β-Ga2O3 [C2/m], Ni on Ga's site, charge +1, on the Ga site with 6 O at 1.94 to 2.07 Å, atom: O with 2 Ga at 1.88 to 1.99 Å and 1 Ni at 1.89 Å, 1.9 Å from the defect by r2SCAN => Bader charge of O (ground state) -1.11 e, change in the Bader charge of O (from the perfect crystal) 0.19 e
aminated monoclinic HfO2(001), with 3.8 bridging NH2 and 3.8 bridging OH per nm², O atom (bonded to H and C, and to Hf of the surface; accepting an H bond from N, donating an H bond to O) of intact adsorbed EtOH, coverage 0.95 per nm² by r2SCAN on r2SCAN+rVV10 geometries (remark: the surface is metastable, as it has a lower form) => Bader charge of O (ground state) -1.26 e, Bader charge of O (with the core hole, counting its charge) -0.81 e, adsorbate's gain of Bader electrons with the core hole (which overstates the charge transfer) 0.17
monoclinic zirconium dioxide, complex formed by O-site C and Zr-site Y, defect charge +3, O site with CN = 3, host d(O–Zr) = 2.05–2.16 Å by r2SCAN => Bader charge of O (one atom 3.7 Å from the defect's centre) -1.35 e, Bader charge of O (one atom 4.2 Å from the defect's centre) -1.31 e, Bader charge of O (one atom 4.3 Å from the defect's centre) -1.34 e, Bader charge of O (one atom 4.4 Å from the defect's centre) -1.36 e, Bader charge of O (one atom 5.5 Å from the defect's centre) -1.33 e
α-aluminum oxide [R-3c, no. 167], complex formed by Al-site Y and an Al-site vacancy, in the q = -3 charge state by r2SCAN => Bader charge of O (one atom 4.1 Å from the defect's centre) -1.64 e, Bader charge of O (one atom 4.3 Å from the defect's centre) -1.65 e, Bader charge of O (one atom 4.5 Å from the defect's centre) -1.64 e, Bader charge of O (one atom 4.6 Å from the defect's centre) -1.63 e, Bader charge of Al (one atom 5.0 Å from the defect's centre) 2.51 e
α-quartz SiO2(0001) with a geminal silanol surface concentration of 9.7 × 10¹⁴ cm⁻², surface O atom (bonded to H and Si, and to B of the adsorbate; donating an H bond to O; 0.2 Å below the adsorbate-free surface's top heavy atom) beside intact adsorbed BH3, surface coverage 0.70 nm⁻² by r2SCAN on r2SCAN+rVV10 geometries => Bader charge of O (ground state) -1.55 e, Bader charge of O (with the core hole, counting its charge) -0.92 e